a-Al2O3/1L-MoS2 heterostructure, S atom (bonded to 1 O at 1.51 Å and 3 Mo at 2.36 to 2.40 Å; 1.5 Å from the defect's centre; 1.4 Å into the monolayer MoS2 from the interface) at an O dangling bond (backed by two Al) (charge +1; 0.1 Å into the amorphous Al2O3 from the interface) in a stack
functional: PBEsol ΔSCF on HSE06+D3(BJ) geometries
remark: atoms' shifts narrowly missed their lab check; one small model of the interface; includes a wider rearrangement of the stack; atoms move off their sites; the defect has rebonded away from its first site
defect-induced shift in the S 2p binding energy of the same atom: 2.60 eV
initial-state contribution to the S 2p core-level shift relative to the same atom without the defect: 2.42 eV
final-state component of the S 2p CLS vs. the same atom in the defect-free cell: 0.18 eV

MoO2Br2* on Si-terminated Mo3Si(110) precovered by N(CH3)2* at 3.7 nm⁻², lateral cell area: 1.35 nm²
functional: rev-vdW-DF2
remark: the layer rearranges into a higher form than its reference, and a lower one may exist; the search may have missed a lower arrangement of the layer
net Bader charge of the adsorbate: -2.64 e
adsorption-induced work function change: 0.66 eV
highest harmonic vibrational frequency of the adsorbate: 629 cm-1

amorphous In-Ga-Zn oxide (In:Ga:Zn = 5:1:3), O atom (of a hydroxyl; neighbours In at 2.19 Å (which has 6 O), In at 2.32 Å (5 O), In at 2.41 Å (6 O); H at 0.985 Å; 0.98 Å from the defect) at two interstitial H from a split H2 (charge 0; as one H on metal and a hydroxyl; the metals nearest to either H are Zn at 1.7 Å, Zn at 2.0 Å, In at 2.5 Å, In at 2.6 Å and In at 2.6 Å)
functional: HSE06 ΔSCF on r²SCAN geometries
remark: a learned potential made the glass
O 1s core-level shift (CLS) from the mean O binding energy in the pristine film: 1.41 eV

hexagonal GaN, defect pair of manganese replacing gallium and tin replacing gallium, charge-state-specific ground-state geometry
functional: HSE06
remark: the pair may not be bound; not checked against measurements
lowest eigenvalue of the elastic dipole tensor in charge state +2, with the Fermi level at the VBM (positive for lattice expansion): 3.4 eV
elastic dipole tensor, middle principal component, q = +2, EF at VBM, positive if the defect expands the lattice: 9.3 eV
maximum eigenvalue of the elastic dipole tensor Pij for q = +2 and EF = E_VBM (positive = expansive): 14.2 eV

H-terminated Ge(111) (one H per surface Ge atom), etch step (*Ge)GeHF2 + H2O(g) → *GeH + GeHF2(OH)(g) (H2O breaking the last Ge-Ge back bond), 1.25 nm² slab model
functional: HSE06-D3(BJ)//r²SCAN+rVV10
remark: not checked against measurements
E_ads of the reactant (negative if bound): -0.26 eV
ΔE (separated reactants → separated products): 0.45 eV
reaction energy before product desorption (relative to isolated reactants): 0.17 eV
desorption energy of the gas-phase product: 0.27 eV

single oxygen atom on the (111) face of gold
functional: r²SCAN+rVV10
shortest distance to an Au atom at the most stable adsorption site: 2.12 Å
vertical adatom height in the most favourable adsorption site, referenced to the clean surface's outermost atom: 1.07 Å
q_Bader at the most stable adsorption site: -0.83 e
abs(ms) of the adatom from Hirshfeld partitioning, lowest-energy adsorption site: 0.00 μ_B
energy in the hcp hollow less that in the fcc hollow: 0.284 eV

bixbyite In2O3 [Ia-3], Au on In's site, on the In site with 6 O neighbours at a mean 2.18 Å, net spin 1 μB at charge +1 and 0 μB at charge 0, in a metastable form at charge 0
functional: HSE06
remark: one charge is never the lowest (negative U); the host also self-traps holes; such energies were too low in their lab check
photon energy of vertical emission on hole capture at charge 0, if radiative: 0.52 eV

the reaction AlH(CH3)2* → AlH(CH3)* + CH3* on Al-terminated Al3Ta(110) precovered with 8.6 CH3 per nm², 1.4 nm² cell
functional: harmonic transition-state theory on optB88-vdW//rev-vdW-DF2
remark: the same calculation in rev-vdW-DF2 missed its lab check on clean surfaces' barriers; the layer has a lower arrangement that the search missed; the surface itself rearranges; the layer rearranges into a higher form than its reference, and a lower one may exist; any barrier to entering the layer is left out; only an estimate, as no saddle converged; may be too fast, as any rise to the separated fragments isn't counted; a reactant or product has no intact minimum
base-10 logarithm of the reaction probability per incident gas molecule at 300 °C, if not blocked by the layer: -8.6

monoclinic HfO2, selenium replacing oxygen, charge +3, spin 1/2, on the O site with 3 Hf at a mean 2.08 Å, about C1 symmetry, nucleus: O with 4 Hf at 2.12 to 2.39 Å, 3.14 Å from the atom with the most spin
functional: HSE06
remark: this charge is never the stable one
¹⁷O A-tensor eigenvalue of smallest magnitude: -2.22 MHz
¹⁷O A-tensor eigenvalue of intermediate magnitude: -2.28 MHz
oxygen-17 hyperfine interaction tensor eigenvalue farthest from zero: -15.3 MHz
core-polarization contribution to the ¹⁷O isotropic hyperfine coupling constant: 3.46 MHz

freestanding (001)-oriented Hf0.5Zr0.5O2 thin film 6 cation layers thick, cut from the ferroelectric orthorhombic Pca2_1 phase, polar axis: c, cation order: alternating Hf/Zr planes, cell: 1×2 (53 Å²), positive face: 1 F⁻ added per cell, negative face: 1 O replaced with F per cell
functional: one-shot HSE06 on r²SCAN+rVV10 orbitals and geometries
remark: not checked against measurements; includes the effect of the field from its faces' net charge; rough, as the bare film leaves this phase
energy change relative to the clean slab per surface charge pair added, with HF uptake and H2O release (negative if favourable): -0.063 eV

CH3OH on O-precovered Ru(0001) (9.8 O/nm²), lateral cell area: 1.02 nm²
functional: rev-vdW-DF2
remark: this method missed its lab check on clean surfaces
adsorption energy E_ads (negative = bound): -1.18 eV
change in adsorption energy relative to the clean surface (positive = weaker binding): -0.42 eV

amorphous Ga-Zn oxide (Ga:Zn = 5:1), O atom (bonded to 3 Ga; 3.35 Å from the defect) at interstitial H (charge +1; as a hydroxyl; nearest metals Ga at 2.4 Å, Ga at 2.4 Å, Ga at 2.4 Å, Ga at 2.5 Å and Ga at 2.9 Å)
functional: r²SCAN
remark: such values missed their lab check; a learned potential made the glass
oxygen-17 quadrupolar coupling C_Q: 5.48 MHz
asymmetry parameter η of the electric field gradient tensor: 0.55